Calculated properties

Compound, Space group, Functional, Voigt–Reuss–Hill shear modulus [GPa], Aggregate Young's modulus Y (VRH) [GPa], Elastic modulus C11 [GPa], Elastic modulus C12 [GPa], Elastic modulus C13 [GPa], Elastic modulus C33 [GPa]
ScInO3, R3c, MACE-MPA-0 (machine-learned potential), 71.37, 186.7, 274.4, 134.2, 103.9, 234.2